| formula | symmetry | system | theory | remark | surface energy per unit area [J/m²] |
|---|---|---|---|---|---|
| In<sub>2</sub>N<sub>2</sub>Sr(11-20) | P6<sub>3</sub>/mmc | t<sub>film</sub> = 7.0 Å | r2SCAN+D3(BJ)+SOC | - | 1.31 |
| Br<sub>2</sub>Cl<sub>4</sub>Cs<sub>2</sub>Zr(110) | C2/m | t<sub>film</sub> = 12.7 Å | r²SCAN | - | 0.12 |
| NZr<sub>2</sub>(001) | I4<sub>1</sub>/amd | t<sub>film</sub> = 11.9 Å | MS1 | doubtful: it includes the strain energy of another functional's geometry | 1.72 |
| ErH3O3 | P6_3/m | (0001) surface, 7.0 Å film | MACE-MPA-0 (machine-learned potential) | not the ground state | 0.62 |